Simulation summary

Crystal & Symmetry & Method & Remark & Heat of formation [eV per atom] \\
\hline
HfPtSi & F-43m & WC & doubtful: it includes the strain energy of another functional's geometry & -1.04 \\
ordered Ta$_{3}$Te$_{0.5}$S$_{1.5}$ & Amm2 & r2SCAN+D3(BJ) & - & -0.67 \\
Ta$_{2}$GeC & P6$_{3}$/mmc & revTPSS & - & -0.62 \\
Cs$_{2}$KLuCl$_{6}$ & Fm-3m & HSE06 & doubtful: it includes the strain energy of another functional's geometry & -2.29 \\
layered perovskite NaLaTiO$_{4}$ & - & r²SCAN & - & -3.24 \\
BaMgAg2In2 & P-3m1 & PBEsol & - & -0.30 \\
ordered Na$_{3}$AlAs$_{0.5}$P$_{1.5}$ & Cm & vdW-DF-C09 & - & -0.53 \\
La3P2Te & Immm & AM05 & - & -1.58 \\
ordered Mg$_{0.25}$Zn$_{0.25}$Cd$_{0.5}$Te & Cm & r²SCAN & - & -0.68 \\
TiNbAl$_{4}$ & F-43m & HSE06 & doubtful: it includes the strain energy of another functional's geometry & -0.37 \\
HgInAt$_{4}$ & I-4 & r²SCAN & - & -0.54 \\
BaCuSnGe2 & I4mm & MACE-MPA-0 (machine-learned potential) & - & -0.35 \\
Sc3InGaN5 & R3m & r²SCAN & - & -1.30 \\
ordered GeI$_{0.5}$Br$_{1.5}$ & P-3m1 & rVV10 & - & -0.84 \\
RbCa$_{2}$TaO$_{5}$ & Immm & MACE-MPA-0 (machine-learned potential) & - & -2.93 \\
Ti$_{2}$NiAu & P4mm & WC & doubtful: it includes the strain energy of another functional's geometry & -0.39 \\
Ti$_{3}$Ir$_{2}$PdAl$_{3}$ & P-62m & TM & - & -0.78 \\
WTaTiC3 & P-6 & HSE06 & - & -0.14 \\
RbGaGeBr$_{2}$Cl$_{4}$ & C2 & r²SCAN & - & -1.29 \\
AlB$_{2}$P$_{2}$As & Imm2 & HSE06 & - & -0.25 \\
LaY2In & Pmm2 & r²SCAN & - & -0.29 \\
Ba2IrH5 & I4mm & SOGGA & - & -0.58 \\
MgScNO & P4/mmm & MACE-MPA-0 (machine-learned potential) & - & -2.33 \\
ordered Hf$_{0.5}$Zr$_{1.5}$Mo$_{3}$Cr & R3m & MACE-MPA-0 (machine-learned potential) & - & -0.11 \\